Computed values

surface reaction SiFCH$_{3}$(a) → CH$_{3}$(a) + SiF(a) on ZrSi$_{2}$(021) terminated by Si (cell with c < a < b) / optB88-vdW//rev-vdW-DF2 (remark: not checked against measurements) / reaction energy (each species adsorbed separately) -0.43 eV
CH$_{3}$CH* + O* → CH$_{2}$CH* + OH* step on the (100) surface of Ir / RPBE//rev-vdW-DF2 (remark: not checked against measurements) / reaction energy (each species adsorbed separately) -0.32 eV